Calculated properties

one Hf atom on free-standing graphene with a divacancy whose 4 rim atoms are replaced by N and O in turn; r²SCAN+rVV10 (remark: not checked against measurements; a trap on the path costs more to leave; leaving the opening costs more); out-of-plane migration barrier through the layer from the landing site 2.52 eV
Li/1H-WS2 free-standing monolayer with a four-S vacancy cluster made of two adjacent empty columns (one Li atom); r²SCAN+rVV10 (remark: not checked against measurements; the top is a crossing of two electronic states); out-of-plane migration barrier through the layer from the landing site 3.11 eV
single Y adatom on free-standing pristine graphene; rev-vdW-DF2 on r²SCAN+rVV10 geometries (remark: not checked against measurements; assumes that the spin changes freely); out-of-plane migration barrier through the layer from the landing site 8.45 eV
Cu on free-standing pristine 1L h-BN under +2% biaxial strain (tensile); RPBE on r²SCAN+rVV10 geometries (remark: not checked against measurements); out-of-plane migration barrier through the layer from the landing site 6.32 eV